* Pb2CdO2F2 in C2/m, no. 12: r2SCAN+rVV10 shifted to the HSE06 gap zero-frequency electronic refractive index 2.06, electronic contribution to the dielectric constant 4.23, refractive index at a wavelength of 589 nm 2.13, birefringence Δn at long wavelengths 0.090, birefringence at 589 nm 0.123, Abbe's number 18
* Cs2Na2CeS4 in C2/m, no. 12: hybrid DFT (HSE06) computed E_gap 2.07 eV
* Rb2TiAt6 in Fm-3m, no. 225: r2SCAN+rVV10 electron effective mass m* 1.70 m_0
* V6CrFe in C2/m, no. 12: DFT (r2SCAN) volume 12.8 Å^3/atom
* Y2Ge3 in Immm: DFT (r2SCAN) (remark: metallic, and in good metals electrons carry most of the heat) Pugh's ratio B/G 1.55, longitudinal speed of sound 4.96 km/s, transverse speed of sound 2.92 km/s, mean acoustic wave velocity 3.24 km/s, Debye temp. 345 K, glass limit of κ_lat 0.77 W/(m·K)
* Ca4Ga3 in R-3m: DFT (r2SCAN) volume 27.7 Å^3/atom
* Mn2Pt9Al in P4/mmm, no. 123: DFT (r2SCAN) (remark: metallic, and in good metals electrons carry most of the heat) Pugh's ratio B/G 2.62, longitudinal speed of sound 4.47 km/s, transverse speed of sound 2.25 km/s, mean acoustic wave velocity 2.52 km/s, Debye temp. 305 K, glass limit of κ_lat 0.83 W/(m·K)
* AgMnCl5 in Cc, no. 9: r2SCAN+U+rVV10 number of electrons in occupied 4d states per Ag atom 9.5, silver 4d band centre (filled states only, valence band top at zero) -3.14 eV, number of electrons in occupied 3d states per Mn atom 5.1, manganese 3d band centre (filled states only, valence band top at zero) -3.80 eV, number of electrons in occupied 3p states per Cl atom 5.4, chlorine 3p band centre (filled states only, valence band top at zero) -2.27 eV